DFT results

BiIn2Sb3Te9 (Cm), sheet, 1 layer | r2SCAN+D3(BJ)-ATM | ionisation energy 5.1 eV
Nb3ReSe8 (Cm), sheet, 1 layer | mBEEF | ionisation energy 5.8 eV
NaLiTe (010) surface (Pnma, orthorhombic), 9.1 Å thin film | LDA | ionisation energy 4.7 eV
In3AlP4 (11-20) surface (R-3m, rhombohedral), 3.8 Å thin film | HSE06 | ionisation energy 5.0 eV